Simulation summary

Task: estimate the HISS result for extra H atom at an interstitial site near the amorphous HfO2/amorphous In2O3 interface (0.9 Å into the amorphous In2O3 from interface 1, bonded to 1 O at charge +1, bonded to 1 In at charge -1) (remark: one site in one model; one charge is only metastable; its depth differs with its charge; the same calculation in HSE06 missed its lab check).
Answer: (+1/-1) charge transition level above the VBM of amorphous In2O3 4.19 eV